Simulation summary

## ZnIrRhSc in Pmmm
r²SCAN results
remark: metallic, and in good metals electrons carry most of the heat
ratio of bulk modulus to shear modulus: 2.48
longitudinal speed of sound: 4.98 km s⁻¹
transverse sound velocity: 2.55 km s⁻¹
mean sound velocity vm: 2.86 km s⁻¹
Debye temperature: 346 K
glass limit of κ_lat: 0.93 W/(m K)

## FeYTeO6 in P-31c
r2SCAN+U results
ratio of bulk modulus to shear modulus: 2.10
longitudinal speed of sound: 6.84 km s⁻¹
transverse sound velocity: 3.69 km s⁻¹
mean sound velocity vm: 4.12 km s⁻¹
Debye temperature: 529 K
glass limit of κ_lat: 1.5 W/(m K)

## CeV2Al20 in Fd-3m
r²SCAN results
remark: metallic, and in good metals electrons carry most of the heat
ratio of bulk modulus to shear modulus: 1.41
longitudinal speed of sound: 7.57 km s⁻¹
transverse sound velocity: 4.57 km s⁻¹
mean sound velocity vm: 5.06 km s⁻¹
Debye temperature: 594 K
glass limit of κ_lat: 1.4 W/(m K)

## Ti2GaAl in P4/mmm
r²SCAN results
remark: metallic, and in good metals electrons carry most of the heat
ratio of bulk modulus to shear modulus: 1.56
longitudinal speed of sound: 6.74 km s⁻¹
transverse sound velocity: 3.97 km s⁻¹
mean sound velocity vm: 4.40 km s⁻¹
Debye temperature: 523 K
glass limit of κ_lat: 1.3 W/(m K)